Simulation summary

r²SCAN predicts that a Rb dopant on a Cs site (14-fold site) in As2Cs5Cu [R-3m, #166] (substitution level 1/20) has a calculated largest gap near E_F of 1.111 eV and a calculated gap between the highest occupied and lowest unoccupied levels of 1.111 eV.
GGA-PBEsol predicts that the (11-20) WC-type ruthenium monoboride surface (9.9 Å thick film) has a specific surface energy of 3.4 J m⁻².
GGA-PBEsol predicts that the (100) surface of SrIn5 [Cmmm] (9.4 Å film) has a specific surface energy of 0.6 J m⁻².
GGA-PBEsol predicts that a neutral Te-on-Ga antisite defect in GaIn2SeTe2 [I4mm, #107] (30-atom cell, chemical potentials of the pure elements) has an E_f of 0.6 eV.
GGA-PBEsol gives MoRh11Ti4 [P4/mmm, #123] (intermediate pair configuration) an electronic DOS in a window of about ±0.4 eV centered on the Fermi energy of 0.885 states/eV per atom and an energy of the pair relative to the two isolated defects of 0.107 eV.
rev-vdW-DF2 predicts that an ultrathin sheet of Mo5S7SeTe2 [Cm, #8] (1 layer thick) (remark: doubtful) has an E_vac − E_CBM of 4.1 eV.
HSE gives the (110) Al3Zn surface [P4/mmm, #123] (6.0 Å thick film) a vacuum work function of 4.5 eV.
r²SCAN predicts that Fe5Si3 [Im-3m] has a magnetic moment of 0.5 Bohr magnetons per atom. In the lab, Fe5Si3 (D8_8 (Mn5Si3 type), P63/mcm) shows a saturation moment per atom of 0.606 μB (0 K).
HSE03 predicts that the (110) Al3CuNi2 surface [P4/mmm, #123] (8.2 Å thick film) has a calculated band gap E_g of 0.0 eV.
SevenNet-0 (machine-learned potential) predicts that SrPt3Si2 [P63/mmc] has a compression modulus of 122 GPa.
GGA-PBEsol predicts that AlLa4O12Y3 [P-1, #2] has an enthalpy of mixing ΔH_mix from the Pnma end members LaYO3 and LaAlO3 of 57.31 meV/atom.
r²SCAN predicts that the (110) surface of Ca3CuN2O [P4/mmm] (7.4 Å film) has a specific surface energy of 0.7 J m⁻².